DFT results

InGaZnO₄ in the amorphous state, Ga atom (bonded to 5 O at 1.86 to 2.00 Å), defect-free, quenched sample 5
functional: r2SCAN with semicore states
remark: such values missed their lab check; a learned potential made the glass
⁷¹Ga quadrupolar coupling constant C_Q: 26.2 MHz